Rb₂CoNi₂S₄ (Fmmm) by DFT (PBEsol) → density of states within about 0.4 eV of the Fermi level 0.344 states/eV per atom, spin polarisation near the Fermi level -63.87 %, largest spin moment on one atom 0.862 μB
BaCaAsF, (101)-oriented slab, slab thickness of about 8 Å, surface indexed in the ordered cell by EV93 → electron affinity 1.86 eV
Y₂Si₃Ge₃ (C2/m) by PET-OMat-S (machine-learned potential) → bulk modulus 78 GPa
ScGaO₃ (C2/c), (0 0 1) facet, 10.6 Å thin film by DFT (r2SCAN) → electron affinity 2.92 eV
PtAl₄Si (R3̄m) by hybrid DFT (HSE06) → calculated band gap 0.00 eV
YCuOSe (P4/nmm), (100) surface, 3.8 Å film by DFT (r2SCAN) → surface energy 0.74 J/m²
MgZrSb₂ (P3̄m1), (101̄0) facet, 3.5 Å thin film by DFT (r2SCAN) → mean distance to the nearest neighbour 2.881 Å, distance between the film's outermost nuclei 2.057 Å, shortest distance between two atoms 2.876 Å
AuIn2 (Fm-3m), Ir substituting for In, 1 in 16 by DFT (r2SCAN) → lattice constant a 6.523 Å, mean distance from the doped site to its 4 nearest neighbours 2.861 Å, change in volume per atom -2.529 %